DFT results

| compound | case | theory | remark | result |
|---|---|---|---|---|
| self-trapped holes (a peroxide at charge +2) in amorphous Ga-Zn oxide (Ga:Zn = 1:2) | on atoms within a few Å of a VBM O site, before relaxation bonded to Zn at 1.94 Å, Zn at 1.95 Å, Zn at 1.99 Å, Zn at 2.04 Å, EF = E_CBM, against the pristine film | DD-PBE0 | a learned potential made the glass; not checked against measurements, and a related check on crystals missed; a single hole may be bound too weakly; one site in one model | formation energy (charge +1) 3.18 eV |
| CHC(O)O(ads) on Rh(100) | - | rev-vdW-DF2 | this method missed its lab check | formation energy (against CH4(g), H2O(g) and H2(g)) 2.52 eV |
| indium substituting for hafnium near the interface of amorphous HfO₂ on amorphous InGa₃Zn₂O₈ | located 0.6 Å from interface 2 within amorphous HfO₂, 6 O nearest neighbours, EF at VBM(a-InGa₃Zn₂O₈), μ referenced to tetragonal In, hcp Hf | HISS | one site in one model; a hybrid's energy for a metal is a doubtful reference; not checked against measurements | formation energy (charge 0) 7.98 eV; formation energy (charge -1) 9.34 eV |
| Zr(cyclo[CCHCHCHCH])CpCl2 adsorbed on Si-terminated ZrSi2(021) (axes c < a < b) | - | r2SCAN+rVV10//rev-vdW-DF2 | the same calculation in rev-vdW-DF2 missed its lab check | formation energy (against Zr(s), CH4(g), HCl(g) and H2(g)) 6.09 eV |
| ScI on (010)-oriented ScSi with a mixed Sc/Si terminating layer (crystal axes chosen so that c < a < b) | - | r2SCAN+rVV10//rev-vdW-DF2 | the same calculation in rev-vdW-DF2 missed its lab check | formation energy (against Sc(s), HI(g) and H2(g)) -1.98 eV |
| near-interface N vacancy in SiO₂/GaN(11̄00) | 6.2 Å into the GaN from interface 1, at a site bonded to 4 Ga, Fermi level at the VBM of GaN, against N2 molecules | hybrid DFT (HSE06) | one site in one model; not checked against measurements | formation energy (charge +3) 0.22 eV; formation energy (charge +2) 0.69 eV; formation energy (charge +1) 1.10 eV; formation energy (charge 0) 4.03 eV; formation energy (charge -1) 7.11 eV |
| Zr(cyclo[CCHCHCHCH])Cl3 adsorbed on Al-terminated D023-ZrAl3(110) | - | r2SCAN+rVV10//rev-vdW-DF2 | the same calculation in rev-vdW-DF2 missed its lab check | formation energy (against Zr(s), CH4(g), HCl(g) and H2(g)) -0.94 eV |
| SiH3SiH2 adsorbed on Si-terminated tetragonal MoSi2(112) precovered with 3.6 (Cp) per nm² | 1.65 nm² cell | rev-vdW-DF2 | this method missed its lab check on clean surfaces; the search may have missed a lower arrangement of the layer | formation energy (against SiH4(g) and H2(g)) 0.11 eV |
| Ru(CH₃CH(CH₂)CH₃)Cl₃ adsorbed on RuAl(110) terminated by both Al and Ru atoms | - | r2SCAN+rVV10//rev-vdW-DF2 | the same calculation in rev-vdW-DF2 missed its lab check; the slab's lower magnetic state isn't used | formation energy (against Ru(s), CH4(g), HCl(g) and H2(g)) -1.04 eV |
| interstitial O in amorphous In-Ga-Zn oxide (In:Ga:Zn = 1:1:4) | at a site where it rests at charge 0 as a peroxide ion, with O bonded to Zn at 2.00 Å, In at 2.20 Å, and O bonded to Zn at 1.97 Å, Zn at 1.99 Å, Fermi level at the conduction band minimum, against ½O2 | HISS | a learned potential made the glass; not checked against measurements, and a related check on crystals missed; one site in one model | formation energy (charge 0) 0.38 eV |
| TiF on the Al-terminated (110) surface of Al₃Ti precovered with 10.7 C/nm² | supercell area of 1.4 nm² | r2SCAN+rVV10//rev-vdW-DF2 | the same calculation in rev-vdW-DF2 missed its lab check on clean surfaces; the surface itself rearranges; the layer has a lower arrangement that the search missed; may include a further rebuilding of the surface | formation energy (against Ti(s), HF(g) and H2(g)) -4.13 eV |
| Si vacancy near the interface of a HfO₂/SiO₂ stack on Si(110) | 0.8 Å into the Si from interface 1, the upper (110) face of Si against SiO2, at a site bonded to 1 O + 3 Si, Fermi level at the VBM of Si, against Si | hybrid DFT (HSE06) | one site in one model; includes a wider rearrangement of the stack; not checked against measurements | formation energy (charge +1) 2.18 eV; formation energy (charge 0) 1.90 eV; formation energy (charge -2) 4.70 eV |
| Al(C₂H₅)₃I on Al/Cu-terminated η2-CuAl(001) (axis setting b < c < a) | - | optB88-vdW//rev-vdW-DF2 | the same calculation in rev-vdW-DF2 missed its lab check | formation energy (against Al(s), CH4(g), HI(g) and H2(g)) 0.93 eV |
| interstitial Cl in amorphous In-Ga-Zn oxide (In:Ga:Zn = 3:1:1) | at a site where it rests at charge -1 as a chloride ion, with Cl bonded to Ga at 2.47 Å, In at 2.68 Å, In at 2.92 Å, Fermi level at the conduction band minimum, against ½Cl2 | hybrid DFT (HSE06) | a learned potential made the glass; not checked against measurements; one site in one model | formation energy (charge -1) 0.14 eV |
| S vacancy near the interface of amorphous HfO₂ on single-layer MoS₂ | 1.5 Å into the monolayer MoS2 from interface 1, at a site bonded to 3 Mo, Fermi level at the VBM of monolayer MoS2, against orthorhombic S8 | HISS | one site in one model; not checked against measurements | formation energy (charge +1) 2.98 eV; formation energy (charge 0) 3.19 eV; formation energy (charge -2) 6.29 eV |
| an As vacancy near the interface of pseudomorphic In0.5Ga0.5P on GaAs(001) | 2.1 Å into the GaAs from interface 1, at a site bonded to 4 Ga, Fermi level at the VBM of GaAs, against grey As | hybrid DFT (HSE06) | one site in one model; the defect moves or rebonds away from this site; not converged with the cell's size; not checked against measurements | formation energy (charge -3) 6.54 eV |
| CH2CC adsorbed on Si/Ti-terminated Ti5Si3(0001) | - | r2SCAN+rVV10//rev-vdW-DF2 | the same calculation in rev-vdW-DF2 missed its lab check; run without spin, with rev-vdW-DF2's change with spin added; the program warned about an electronic state | formation energy (against CH4(g) and H2(g)) 2.87 eV |
| NH2 adsorbed on Ru(0001) precovered with 9.8 CO per nm² | 1.02 nm² cell | RPBE//rev-vdW-DF2 | the same calculation in rev-vdW-DF2 missed its lab check on clean surfaces | formation energy (against NH3(g) and H2(g)) 0.08 eV; change in adsorption energy from the clean surface (positive if weaker) 0.27 eV |
| adsorbed atomic H on Si-terminated CoSi₂(111) precovered with 5.4 × 10¹⁴ Co atoms/cm² | supercell area of 1.12 nm² | optB88-vdW//rev-vdW-DF2 | the same calculation in rev-vdW-DF2 missed its lab check on clean surfaces | formation energy (against H2(g)) -0.18 eV; change in adsorption energy from the clean surface (positive if weaker) 0.13 eV |
| Ga on As's site near the interface of Al2O3 on As-terminated GaAs(001) | 1.5 Å into the GaAs from interface 2, the lower As-terminated (001) face of GaAs against Al2O3, at a site bonded to 1 Al + 1 As + 2 Ga, Fermi level at the VBM of GaAs, against α-Ga and grey As | DFT (r2SCAN) | one site in one model; includes a wider rearrangement of the stack; not checked against measurements | formation energy (charge 0) 1.16 eV |
| O interstitial in amorphous In₂O₃ | at a site where it sits at charge 0 as a peroxide ion, one O bonded to In at 2.16 and 2.22 Å, the other O to In at 2.11, 2.33 and 2.53 Å, EF at the CBM, referenced to ½O₂ | DD-PBE0 | a learned potential made the glass; not checked against measurements, and a related check on crystals missed; one site in one model | formation energy (charge -2) -1.09 eV |
| interstitial In near the interface of amorphous Al2O3 on amorphous InGaZn4O7 | 1.6 Å into the amorphous InGaZn4O7 from interface 2, bonded to 5 O at charge +3, bonded to 4 O + 1 Zn at charge +1, Fermi level at the VBM of amorphous InGaZn4O7, against tetragonal In | hybrid DFT (HSE06) | one site in one model; includes a wider rearrangement of the stack; the defect moves or rebonds away from this site; not converged with the cell's size; a hybrid's energy for a metal is a doubtful reference; not checked against measurements | formation energy (charge +2) -3.48 eV; formation energy (charge +1) -1.26 eV |
| interstitial H near the interface of HfO2 on Si(001) | 0.7 Å into the amorphous HfO2 from interface 1, the upper (001) face of Si against HfO2, bonded to 1 O at charge +1, bonded to 1 Hf + 1 Si at charge -1, Fermi level at the VBM of Si, against H2 molecules | HISS | one site in one model; its rebonding leaves an atom further out short of a bond; not checked against measurements | formation energy (charge 0) 1.71 eV |
| oxygen on the nitrogen site near the SiO₂/Si₃N₄ interface | 2.4 Å into the amorphous Si3N4 from interface 2, at a site bonded to 3 Si, Fermi level at the VBM of amorphous Si3N4, against O2 molecules and N2 molecules | DFT (r2SCAN) | one site in one model; not checked against measurements | formation energy (charge +1) -2.71 eV |